DFT results

1. orthorhombic Ca-Ru-Co-Sn compound Ca2RuCoSn4 [Amm2, #38], +1.5% biaxial strain in the (001) plane: TASK (remark: doubtful) density of states within about 0.2 eV of the Fermi level 0.442 states/eV per atom
2. rhombohedral nickel selenide (Ni2Se3) [R-3m, #166], on the lattice of Pt2Se3: LDA density of states within about 0.2 eV of the Fermi level 0.563 states/eV per atom
3. Zr2InN [P63/mmc]: MS-B86bl density of states within about 0.2 eV of the Fermi level 0.405 states/eV per atom
4. trigonal Sc3Sb2Te [P-3m1, #164]: r2SCAN density of states within about 0.2 eV of the Fermi level 0.373 states/eV per atom, shear modulus (Hill average) 41.74 GPa, Young's modulus (Hill average) 103.9 GPa, elastic constant C11 120.5 GPa, elastic constant C12 36.13 GPa, elastic constant C13 47.15 GPa
5. monoclinic molybdenum palladium telluride (MoPdTe4) [Cm, #8]: HSE06 density of states within about 0.2 eV of the Fermi level 0.335 states/eV per atom
6. Ag3Ru4 [R-3m], +2% biaxial strain in the (0001) plane: PBEsol density of states within about 0.2 eV of the Fermi level 0.989 states/eV per atom, energy relative to the unstrained cell 15.95 meV/atom, mean in-plane stress, positive in tension 8.561 GPa
7. cubic InS (indium monosulfide) [Fm-3m, #225], at 1.5 GPa: LDA density of states within about 0.2 eV of the Fermi level 0.490 states/eV per atom, mean Fermi velocity 7.891 10⁵ m/s
8. Ir4ZnGa3 [R-3m]: HSE06 density of states within about 0.2 eV of the Fermi level 0.117 states/eV per atom
9. rhombohedral IrCoGe2Si2 [R-3m, #166]: r2SCAN-L density of states within about 0.2 eV of the Fermi level 0.364 states/eV per atom
10. tetragonal calcium rhodium oxide (CaRhO) [P42/mmc, #131]: r2SCAN density of states within about 0.2 eV of the Fermi level 0.835 states/eV per atom
11. Zr2CdN [Cmcm], on the lattice of Zr2ZnN: HSE06 density of states within about 0.2 eV of the Fermi level 0.336 states/eV per atom
12. orthorhombic Ti2BAs [Cmcm, #63]: LDA density of states within about 0.2 eV of the Fermi level 0.477 states/eV per atom